Calculated properties

With DFT-r2SCAN, we obtain for potassium auride in #225 a formation energy from the elements of -0.26 eV atom⁻¹. With r2SCAN+rVV10, we obtain for ZrMgBaTe4 in #82 a formation energy from the elements of -1.18 eV atom⁻¹.